Calculated properties

AgCl(100) facet, reaction Ag* + Cl* + C2H6(g) → Ag(C2H5)* + HCl(g) at a top Ag atom (originally bonded to 4 Cl), periodic surface cell, 1.81 nm² in area | ωB97M-V//r2SCAN+rVV10 (remark: not checked against measurements; a state may be metastable; the whole slab distorted, so it may not be the real surface) | energy change on ligand uptake: 2.49 eV
the aqueous cleavage of the Si-N bond of Si(OSiH3)(NH2)2-NHSiH3 (a cluster model of silicon oxynitride) by HF with H3PO4, 3 further explicit waters, etchant at 1 mol/L, its parts already together, an alternative to the lowest path found, associative path | r2SCAN-D4/SMD//B3LYP-D4 (remark: this method missed its lab check; ωB97M-V's Si-N barriers are far below those from measured etch rates) | free energy of activation ΔG_act (25 °C, max. rise from reactants or any prior minimum): 45.9 kJ mol⁻¹
solid C8H18S2Te (SMILES CC(C)(C)S[Te]SC(C)(C)C), molecular crystal, space group C2/c, Z = 2 in the primitive cell | rev-vdW-DF2 (remark: this method missed its lab check on differences between like compounds; melting and decomposition are ignored; this functional's sublimation energies depend on the pseudopotentials) | log10 of the vapor pressure in Pa at 25 °C: -1.8 | log10 of the vapor pressure in Pa at 50 °C: -0.4 | log10 of the vapor pressure in Pa at 100 °C: 1.8 | log10 of the vapor pressure in Pa at 150 °C: 3.6 | sublimation temperature at 1 Torr vapor pressure: 380 K
beta-Ga2O3 (C2/m), Ag on Ga's site, charge +1, spin 1/2, on the Ga site with 6 O at a mean 2.00 Å, about C1 symmetry, nucleus: Ga with 6 O at 1.91 to 2.13 Å, 1.95 Å from the atom with the most spin | r2SCAN on HSE06 geometries (remark: the isotropic part lacks core polarization; in a test radical the isotropic part was over 25% off the all-electron value) | isotropic hf interaction constant a of ⁶⁹Ga: -43.1 MHz | dipolar hyperfine coupling T(⁶⁹Ga) (A∥ = A_iso + 2T): 0.65 MHz